First-principles data

* ordered Cd$_{0.5}$Hg$_{0.5}$Te$_{0.875}$Se$_{0.125}$ (#156): Stillinger-Weber (force field) mean atomic volume 33.0 Å³ per atom
* HfSn2S5Se (P3m1): PBE+D3(BJ) calculated widest gap in the density of states around E$_{F}$ 0.633 eV, calculated ε(lowest unoccupied) − ε(highest occupied) 0.633 eV
* Sn4GeC3 (P-43m): DFT-PBEsol arithmetic mean of the Voigt and Reuss shear moduli 55.45 GPa, Hill-averaged Young's modulus 140.6 GPa, highest zone-center phonon frequency of the computed cell 516.7 cm^-1, mixing energy relative to SnGe and SnC in the F$\bar{4}$3m structure 218.0 meV/atom
* TiGeSi2N4O2 (P1): DFT (LDA) (remark: doubtful) reciprocal of the direction-averaged inverse hole effective mass 1.780 m₀
* TiZnAs$_{2}$S$_{8}$ (#5), atomically thin sheet, layer count 1: DFT-r2SCAN ionisation energy 6.21 eV
* ordered Ga$_{0.6}$Al$_{0.4}$As(100) slab (#44), t$_{film}$ = 8.1 Å: DFT (LDA) (remark: doubtful: it includes the strain energy of another functional's geometry) surface energy per unit area 0.86 J/m2
* Sb2SSeTe (R3m, no. 160), isolated sheet, 2L: r2SCAN+D4 calculated minimum direct band gap 0.537 eV
* hafnium molybdenum carbide HfMoC (#156), (11$\bar{2}$0) surface plane, t$_{film}$ = 4.7 Å: DFT-PBE mean NN distance 2.086 Å, distance between the top and bottom atomic planes of the slab 3.140 Å, minimum distance between any two atoms 1.996 Å
* indium gallium arsenide In$_{2}$GaAs$_{3}$ (#44), (100) surface plane, t$_{film}$ = 8.4 Å: HSEsol ionisation energy 5.36 eV
* intermetallic In$_{3}$Sn (#65): DFT-PBE unit-cell parameter a 6.958 Å, lattice constant b 8.774 Å, c 3.613 Å
* indium gallium selenide In$_{5}$GaSe$_{6}$, atomically thin sheet: PBE+D3(BJ) calculated E$_{gap}$ 1.48 eV
* thortveitite-type In2Ge2O7 (C2/m), (110) surface, 16.0 Å film: TPSS ionisation energy 7.41 eV
* cubic CdS (#216): RPBE calculated E$_{gap}$ 1.23 eV; vs experiment: band gap 2.4 eV (zincblende, 300 K, direct)
* beryllium yttrium tantalum silicide Be$_{2}$YTaSi$_{2}$ (#164): PW91 density of states within about 0.4 eV of the Fermi energy 0.217 states/eV per atom
* intermetallic Na$_{2}$Au(101) slab (#140), t$_{film}$ = 8.7 Å: DFT (LDA) surface energy per unit area 0.49 J/m2
* cadmium lead oxide CdPbO$_{2}$ (#11), (010) surface plane, t$_{film}$ = 8.0 Å: DFT-PBEsol conduction band minimum below the vacuum level 3.12 eV